At the HSE level, Ba3Rh4Ge16 in I4/mmm, tetragonal (r2SCAN-optimized geometry) shows a G/A (ballistic) across (001) of 0.264 ×10¹⁵ S/m², a G/A (ballistic) across (100) of 0.384 ×10¹⁵ S/m², a G/A (ballistic) across (110) of 0.383 ×10¹⁵ S/m², a G/A (ballistic) across (101) of 0.379 ×10¹⁵ S/m² and a G/A (ballistic) across (111) of 0.380 ×10¹⁵ S/m².